Simulation summary

At the PBE0-D3(BJ)//ωB97X-D3(BJ) level, an intermediate in the insertion HfF4(g) + SiCl2(g) → Hf(SiCl2F)F3(g) (S = 0, new bonds formed and old bonds not yet broken) (remark: not checked against measurements) shows a 298 K enthalpy referenced to the isolated reactants of -92.0 kJ/mol.

According to PBE0-D3(BJ)//ωB97X-D3(BJ), the reactant complex of the gas-phase ligand exchange Si(CH3)3(N(CH3)2) + AlH3 → SiH(CH3)3 + AlH2(N(CH3)2) (singlet) (remark: not checked against measurements) has a 298 K enthalpy referenced to the isolated reactants of -126.1 kJ/mol.

According to PBE0-D3(BJ)//ωB97X-D3(BJ), the Hf(CH3O)3(CH3)···Al(CH3O)(CH3)2 product complex formed by gas-phase ligand exchange between Hf(CH3O)4 and Al(CH3)3 (multiplicity = 1) (remark: not checked against measurements) has a 298 K enthalpy referenced to the isolated reactants of -171.4 kJ/mol.

At the ωB97M-V//ωB97X-D3(BJ) level, the reactant complex of the gas-phase oxygen transfer RhCl3 + N2O → RhOCl3 + N2 (multiplicity = 1) (remark: not checked against measurements; a ground state's spin is unsure) shows a 298 K enthalpy referenced to the isolated reactants of -49.7 kJ/mol.

At the PW6B95-D3(BJ)//ωB97X-D3(BJ) level, the product complex of the gas-phase protolysis RuCp2 + HCOOH → Ru(HCOO)Cp + CpH (multiplicity = 1) (remark: not checked against measurements) shows a 298 K enthalpy referenced to the isolated reactants of 102.2 kJ/mol.

At the PBE0-D3(BJ)//ωB97X-D3(BJ) level, the product complex of the gas-phase reaction MoOCl4 + Si(OCH3)(OSiH3)3 → MoO(OSi(OSiH3)3)Cl3 + CH3Cl (singlet; second reactant: a molecular model of a methoxy group; surface modeled: silica) (remark: not checked against measurements) shows a 298 K enthalpy referenced to the isolated reactants of -80.7 kJ/mol.

At the PW6B95-D3(BJ)//ωB97X-D3(BJ) level, the reactant complex of the gas-phase protolysis Cu(iPr-amd) + N2H4 → Cu(NH2NH) + HiPr-amd (singlet; HiPr-amd: N,N'-diisopropylacetamidine, iPr-amd: N,N'-diisopropylacetamidinate) (remark: not checked against measurements) shows a 298 K enthalpy referenced to the isolated reactants of -122.5 kJ/mol.

At the ωB97M-V//ωB97X-D3(BJ) level, the TiHF3···SiH3SiH2F product complex formed by gas-phase ligand exchange between TiF4 and Si2H6 (multiplicity = 1) (remark: not checked against measurements) shows a 298 K enthalpy referenced to the isolated reactants of 47.9 kJ/mol.

According to r²SCAN-D4//ωB97X-D3(BJ), the precursor complex for gas-phase conversion of Si(OCH3)3(CH2CH2CH3) and SiF(OSiH3)3 into SiF(OCH3)2(CH2CH2CH3) and Si(OCH3)(OSiH3)3 (singlet; second reactant: a molecular model of a fluoride; surface modeled: silica) (remark: not checked against measurements) has a 298 K enthalpy referenced to the isolated reactants of -33.0 kJ/mol.

According to PW6B95-D3(BJ)//ωB97X-D3(BJ), the reactant complex of the gas-phase reaction HfCpCl3 + SiH3OH → Hf(OSiH3)Cl3 + CpH (singlet; second reactant: a molecular model of a lone silanol, in its smallest model; surface modeled: silica) (remark: not checked against measurements) has a 298 K enthalpy referenced to the isolated reactants of -46.7 kJ/mol.

At the PBE0-D3(BJ)//ωB97X-D3(BJ) level, the product complex of the gas-phase oxygen transfer RuOF4 + CO → RuF4 + CO2 (multiplicity = 1) (remark: not checked against measurements) shows a 298 K enthalpy referenced to the isolated reactants of -204.2 kJ/mol.

According to PBE0-D3(BJ)//ωB97X-D3(BJ), an intermediate in the gas-phase formation of TiHF3 and BH2F from TiF4 and BH3 via ligand exchange (S = 0, new bonds formed and old bonds not yet broken) (remark: not checked against measurements) has a 298 K enthalpy referenced to the isolated reactants of -47.5 kJ/mol.

At the PBE0-D3(BJ)//ωB97X-D3(BJ) level, an intermediate of the gas-phase ligand exchange Al(CH3)2Cl + AlH3 → AlH(CH3)2 + AlH2Cl (singlet, with both the old and the new bonds) (remark: not checked against measurements) shows a 298 K enthalpy referenced to the isolated reactants of -139.0 kJ/mol.

At the r²SCAN-D4//ωB97X-D3(BJ) level, the reactant complex of the gas-phase reaction HfI4 + cyclo[NHSiH2NHSiH2] → Hf(NHSiH2NHSiH2I)I3 (singlet; second reactant: a molecular model of a silazane ring of two Si; surface modeled: silicon nitride) (remark: not checked against measurements; a structure keeps a stray imaginary mode) shows a 298 K enthalpy referenced to the isolated reactants of -72.6 kJ/mol.

According to PBE0-D3(BJ)//ωB97X-D3(BJ), the reactant complex of the gas-phase abstraction MoO2(acac)2 + H → MoO2(CH3C(O)CHC(CH2)O)(acac) + H2 (doublet; acac: acetylacetonate) (remark: not checked against measurements) has a 298 K enthalpy referenced to the isolated reactants of -2.0 kJ/mol.

According to PW6B95-D3(BJ)//ωB97X-D3(BJ), the reactant complex of the gas-phase reaction MoCp2 + Si(NH2)4 → MoH(NHSi(NH2)3)Cp2 (triplet; second reactant: a molecular model of an amino group; surface modeled: silicon nitride) (remark: not checked against measurements) has a 298 K enthalpy referenced to the isolated reactants of -22.6 kJ/mol.

According to PW6B95-D3(BJ)//ωB97X-D3(BJ), the reactant complex of the gas-phase reaction MoOF4 + Si(NH2)(OSiH3)3 → MoO(NHSi(OSiH3)3)F3 + HF (singlet; second reactant: a molecular model of an amino group on oxide; surface modeled: silicon oxynitride) (remark: not checked against measurements) has a 298 K enthalpy referenced to the isolated reactants of -93.0 kJ/mol.

At the ωB97M-V//ωB97X-D3(BJ) level, an intermediate of the gas-phase ligand exchange Al(N(CH3)2)3 + BH3 → AlH(N(CH3)2)2 + BH2N(CH3)2 (S = 0, new bonds formed and old bonds not yet broken) (remark: not checked against measurements) shows a 298 K enthalpy referenced to the isolated reactants of -179.8 kJ/mol.

According to r²SCAN-D4//ωB97X-D3(BJ), the reactant complex of the gas-phase reaction Ru(C2H5)Cp(CO)2 + cyclo[OSiH2OSiH2OSiH2OSiH2] → Ru(OSiH2OSiH2OSiH2OSiH2CH2CH3)Cp(CO)2 (singlet; second reactant: a molecular model of a siloxane ring of four Si; surface modeled: silica) (remark: not checked against measurements) has a 298 K enthalpy referenced to the isolated reactants of -25.2 kJ/mol.

At the r²SCAN-D4//ωB97X-D3(BJ) level, the pre-reaction complex of the gas-phase insertion SiH2Cl2 + SiH2 → SiH2ClSiH2Cl (multiplicity = 1) (remark: not checked against measurements) shows a 298 K enthalpy referenced to the isolated reactants of -106.8 kJ/mol.

According to PBE0-D3(BJ)//ωB97X-D3(BJ), the product-side complex in the gas-phase protolytic ligand exchange Co(CH2CHCH2)(CO)3 + HCl → CoCl(CO)3 + CH3CHCH2 (multiplicity = 1) (remark: not checked against measurements) has a 298 K enthalpy referenced to the isolated reactants of -65.4 kJ/mol.

According to PBE0-D3(BJ)//ωB97X-D3(BJ), the reactant complex of the gas-phase oxidative addition Ir(acac) + NH3 → IrH(acac)(NH2) (singlet; acac: acetylacetonate) (remark: not checked against measurements) has a 298 K enthalpy referenced to the isolated reactants of -171.4 kJ/mol.

At the ωB97M-V//ωB97X-D3(BJ) level, an intermediate of the gas-phase ligand exchange Rh(hfac)(CO)2 + AlH3 → RhH(CO)2 + AlH2(hfac) (singlet, with both the old and the new bonds; hfac: hexafluoroacetylacetonate) (remark: not checked against measurements) shows a 298 K enthalpy referenced to the isolated reactants of -130.4 kJ/mol.

At the PBE0-D3(BJ)//ωB97X-D3(BJ) level, the reactant complex of the gas-phase insertion NbH3Cp2 + SiH2 → NbH2(SiH3)Cp2 (multiplicity = 1) (remark: not checked against measurements) shows a 298 K enthalpy referenced to the isolated reactants of -122.6 kJ/mol.

At the r²SCAN-D4//ωB97X-D3(BJ) level, the encounter complex for gas-phase conversion of WF6 and Al(CH3)2Cl into WClF5 and Al(CH3)2F by ligand exchange (multiplicity = 1) (remark: not checked against measurements) shows a 298 K enthalpy referenced to the isolated reactants of -22.6 kJ/mol.

At the PBE0-D3(BJ)//ωB97X-D3(BJ) level, the reactant complex of the gas-phase ligand exchange Ti(N(CH3)2)4 + Al(CH3)3 → Ti(N(CH3)2)3(CH3) + Al(N(CH3)2)(CH3)2 (singlet) (remark: not checked against measurements) shows a 298 K enthalpy referenced to the isolated reactants of -95.0 kJ/mol.

At the PW6B95-D3(BJ)//ωB97X-D3(BJ) level, an intermediate in the gas-phase formation of CuH and Al(CH3)2Cl from CuCl and AlH(CH3)2 via ligand exchange (S = 0, new bonds formed and old bonds not yet broken) (remark: not checked against measurements) shows a 298 K enthalpy referenced to the isolated reactants of -185.4 kJ/mol.

According to PW6B95-D3(BJ)//ωB97X-D3(BJ), the product complex of the gas-phase silylation Hf(N(CH3)2)4 + SiH4 → Hf(N(CH3)2)3(SiH3) + HN(CH3)2 (multiplicity = 1) (remark: not checked against measurements) has a 298 K enthalpy referenced to the isolated reactants of 11.2 kJ/mol.

At the r²SCAN-D4//ωB97X-D3(BJ) level, the reactant complex of the gas-phase reaction Al(CH3CH(CH3)O)(CH3)2 + Si(OH)(OSiH3)3 → Al(CH3)2(OH) + Si(OSiH3)3(OCH(CH3)2) (singlet; second reactant: a molecular model of a lone silanol; surface modeled: silica) (remark: not checked against measurements) shows a 298 K enthalpy referenced to the isolated reactants of -94.3 kJ/mol.

At the ωB97M-V//ωB97X-D3(BJ) level, an intermediate in the gas-phase formation of Cu(C2H5) and Zn(C2H5)I from CuI and Zn(C2H5)2 via ligand exchange (singlet, containing both reactant and product bonds, off the reaction pathway) (remark: not checked against measurements) shows a 298 K enthalpy referenced to the isolated reactants of -111.5 kJ/mol.

According to ωB97M-V//ωB97X-D3(BJ), the reactant complex of the gas-phase abstraction Rh(MeCp)(chd) + H → Rh(cyclo[C(CH2)CHCHCHCH])(chd) + H2 (doublet; chd: 1,3-cyclohexadiene) (remark: not checked against measurements) has a 298 K enthalpy referenced to the isolated reactants of -114.3 kJ/mol.

According to PW6B95-D3(BJ)//ωB97X-D3(BJ), the reactant complex of the gas-phase abstraction ZnCl2 + SiH3 → ZnCl + SiH3Cl (doublet) (remark: not checked against measurements) has a 298 K enthalpy referenced to the isolated reactants of -34.8 kJ/mol.